{"compound": "LuSc2S3", "space_group": "P-3m1", "method": "PBEsol", "resistivity ρ at 300 K [μΩ·cm]": 26.5}
{"compound": "Sc₂InO", "space_group": "R3̄m, #166", "method": "r2SCAN", "resistivity ρ at 300 K [μΩ·cm]": 17.1}
{"compound": "SrLaZn₂Si₂", "space_group": "P3̄m1, #164", "method": "PBEsol", "resistivity ρ at 300 K [μΩ·cm]": 62.2}
{"compound": "YNi₃Si₂", "space_group": "Cmmm, #65", "method": "PBEsol", "resistivity ρ at 300 K [μΩ·cm]": 16.8}
{"compound": "PtCu₂Al", "space_group": "P4/mmm, #123", "method": "PBEsol", "resistivity ρ at 300 K [μΩ·cm]": 9.7}
{"compound": "Hf₂AsP", "space_group": "R3m, #160", "method": "PBEsol", "remark": "doubtful", "resistivity ρ at 300 K [μΩ·cm]": 36.5}
{"compound": "Ta2WCN2", "space_group": "Pm", "method": "r2SCAN", "resistivity ρ at 300 K [μΩ·cm]": 15.0}
{"compound": "LaAuAl", "space_group": "C2/m, #12", "method": "PBEsol", "resistivity ρ at 300 K [μΩ·cm]": 42.4}
{"compound": "ScPdAg", "space_group": "I4mm, #107", "system": "with the lattice vectors of ScAuAg", "method": "r2SCAN", "resistivity ρ at 300 K [μΩ·cm]": 16.3}
{"compound": "Hf₂NbAg", "space_group": "P4/mmm, #123", "method": "PBEsol", "resistivity ρ at 300 K [μΩ·cm]": 29.0}
{"compound": "CaHfPt₂", "space_group": "P4/mmm, #123", "method": "r2SCAN", "resistivity ρ at 300 K [μΩ·cm]": 14.3}
{"compound": "Li₆InSn", "space_group": "P6̄m2, #187", "method": "r2SCAN", "resistivity ρ at 300 K [μΩ·cm]": 36.5}
{"compound": "TiNiSi4", "space_group": "P4/mmm", "system": "+0.8% biaxial strain in the (100) plane", "method": "r2SCAN", "resistivity ρ at 300 K [μΩ·cm]": 16.2}
{"compound": "Pd₅CdAs", "space_group": "P4/mmm, #123", "method": "PBEsol", "resistivity ρ at 300 K [μΩ·cm]": 8.7}
{"compound": "Hf2TiSi6", "space_group": "C222", "method": "r2SCAN", "resistivity ρ at 300 K [μΩ·cm]": 16.4}
{"compound": "TaTiSi", "space_group": "I4/mmm", "method": "PBEsol", "resistivity ρ at 300 K [μΩ·cm]": 20.4}
{"compound": "SrY₃Zn₂", "space_group": "P4/mmm, #123", "system": "with the lattice vectors of SrCa₃Zn₂", "method": "PBEsol", "resistivity ρ at 300 K [μΩ·cm]": 127.2}
{"compound": "HfNbN₂", "space_group": "P3̄m1, #164", "method": "r2SCAN", "resistivity ρ at 300 K [μΩ·cm]": 65.2}
{"compound": "CaAgIn₅", "space_group": "P4/mmm, #123", "method": "PBEsol", "resistivity ρ at 300 K [μΩ·cm]": 17.4}
{"compound": "LaIrPt", "space_group": "P-6m2", "method": "PBEsol", "remark": "doubtful", "resistivity ρ at 300 K [μΩ·cm]": 35.2}
{"compound": "Ba2Zn2SiSn", "space_group": "P-6m2", "method": "PBEsol", "resistivity ρ at 300 K [μΩ·cm]": 62.1}
{"compound": "BaCuGaSn₂", "space_group": "I4mm, #107", "system": "with the lattice vectors of BaPtGaSn₂", "method": "PBEsol", "resistivity ρ at 300 K [μΩ·cm]": 16.2}
{"compound": "Sc₃AlO", "space_group": "Cmmm, #65", "method": "r2SCAN", "resistivity ρ at 300 K [μΩ·cm]": 42.3}
{"compound": "HfCuGa₂", "space_group": "P4/mmm, #123", "method": "PBEsol", "resistivity ρ at 300 K [μΩ·cm]": 14.6}